HSE06 predicts that a substitutional Co impurity at the Y site ($\mathrm{Co_{Y}}$) in cubic Y$_2$O$_3$ (Ia$\bar{3}$, #206) (charge -2, spin 1, on the Y site with 6 O at a mean 2.28 Å, about C1 symmetry, nucleus: O with 3 Y at 2.16 to 2.23 Å, 2.86 Å from the atom with the most spin) has a ¹⁷O principal hyperfine coupling constant (smallest in magnitude) of -2.04 MHz, a ¹⁷O principal hyperfine coupling constant (middle by magnitude) of -2.15 MHz, a ¹⁷O principal hyperfine coupling constant (largest in magnitude) of -6.82 MHz and a core spin-polarisation contribution to A$_{iso}$(¹⁷O) of 0.95 MHz.